Calculated properties

With optB88-vdW//r2SCAN+rVV10, we obtain for the reaction [C6H12BO2]* + MoO2Cl2 → Cl* + [C6H12BO2]MoO2Cl* at a full inhibitor layer of pinacolborane (bound by HBpin → BC6H12O2* + ½ H2; 2.6 per nm²) on Mo(110) (clean surface) (surface cell area 1.54 nm²) (remark: not checked against measurements; the top may be a constrained point on the way into the layer) a transition-state energy relative to the separated reactants of 0.24 eV.
With rev-vdW-DF2//r2SCAN+rVV10, we obtain for the reaction Co(CO)3(NO) → Co(CO)3* + NO* at a full inhibitor layer of aniline (bound by aniline → C6H6N* + ½ H2; 5.4 per nm²) on bare Cu(111) (1.48 nm² cell) (remark: not checked against measurements; a structure isn't fully relaxed; a surface atom is drawn up, over an unknown barrier; from a constrained structure, not a true saddle) a transition-state energy relative to the separated reactants of 5.33 eV, a barrier height measured from the adsorbed state of 5.58 eV and an increase in TS energy caused by the inhibitor, relative to the uninhibited surface, each at its best site of 5.52 eV.
With optB88-vdW//r2SCAN+rVV10, we obtain for the reaction CoCp(CO)2 → Co(C5H5)(CO)* + CO* (CoCp(CO)2 = dicarbonyl(cyclopentadienyl)cobalt) at a full inhibitor layer of acetic acid (bound by AcOH → C2H3O2* + ½ H2; 7.6 per nm²) on Ru(0001) (clean surface) (surface cell area 1.57 nm²) (remark: not checked against measurements; from a constrained structure, not a true saddle; its electronic state is in doubt; the inhibitors move aside, over an unknown barrier) a transition-state energy relative to the separated reactants of 6.11 eV and a barrier height measured from the adsorbed state of 6.68 eV.
With optB88-vdW//r2SCAN+rVV10, we obtain for the reaction [C9H17N2]* + Ru(tmm)(CO)3 → [C9H17N2]Ru(tmm)(CO)2* + CO (Ru(tmm)(CO)3 = tricarbonyl(trimethylenemethane)ruthenium) at a full inhibitor layer of 1,3-diisopropylimidazol-2-ylidene (bound by IiPr + H* → C9H17N2*; 0.7 per nm²) on model SiOCH: methylated a-SiO2, 2.8 Si-CH3 nm⁻², 1.4 OH nm⁻² (surface cell area 1.45 nm²) (remark: not checked against measurements; a higher saddle may lie on the way; from a constrained structure, not a true saddle; one patch of a glass that a learned potential made; the slab may have a lower form) a transition-state energy relative to the separated reactants of 1.83 eV and a barrier height measured from the adsorbed state of 2.59 eV.
With ωB97M-V//r2SCAN+rVV10, we obtain for the reaction HfCl4 → HfCl3* + Cl* at a full inhibitor layer of hexafluoroacetylacetone (enol) (bound by Hhfac + OH* → C5HO2F6* + H2O; 2.5 per nm²), less one molecule per cell, on amorphous HfO2 with 6.7 OH per nm² (1.19 nm² cell) (remark: not checked against measurements; one patch of a glass that a learned potential made; the reference layer relaxed to a lower form) a transition-state energy relative to the separated reactants of -1.34 eV, a barrier height measured from the adsorbed state of 0.46 eV, an increase in TS energy caused by the inhibitor, relative to the uninhibited surface, each at its best site of 1.21 eV and an E(adsorbed products) − E(separated reactants) of -2.21 eV.
Calculations on the reaction [C4H10O3P]* + Ru(tmm)(CO)3 → [C4H10O3P]Ru(tmm)(CO)2* + CO (Ru(tmm)(CO)3 = tricarbonyl(trimethylenemethane)ruthenium) at a full inhibitor layer of butylphosphonic acid (bound by BuPO3H2 → PC4H10O3* + ½ H2; 5.4 per nm²), less one molecule per cell, on bare Co(0001) (1.47 nm² cell) with rev-vdW-DF2//r2SCAN+rVV10 (remark: not checked against measurements; an unconfirmed saddle; the top may be a constrained point on the way into the layer) yield a transition-state energy relative to the separated reactants of 3.13 eV and a barrier height measured from the adsorbed state of 3.72 eV.
Calculations on the reaction Ru(EtCp)(NC4H4) → Ru(NC4H4)* + EtCp* (Ru(EtCp)(NC4H4) = (ethylcyclopentadienyl)(pyrrolyl)ruthenium) on Pt(111) (clean surface) (surface cell area 1.07 nm²) with rev-vdW-DF2//r2SCAN+rVV10 (remark: r2SCAN+rVV10 missed its lab check on barriers; crowded by its periodic images; its electronic state is in doubt) yield a transition-state energy relative to the separated reactants of -0.95 eV and a largest barrier from a minimum on the path itself of 0.97 eV.
With optB88-vdW//r2SCAN+rVV10, we obtain for the reaction MoO2Cl2 → MoOCl2* + O* at a full inhibitor layer of aniline (bound by aniline → C6H6N* + ½ H2; 3.5 per nm²) on O-precovered W(110) (θ = 0.5 ML, threefold hollows, 2×1 structure) (surface cell area 1.70 nm²) (remark: not checked against measurements; the top may be a constrained point on the way into the layer) a transition-state energy relative to the separated reactants of 0.47 eV and an increase in TS energy caused by the inhibitor, relative to the uninhibited surface, each at its best site of 2.33 eV.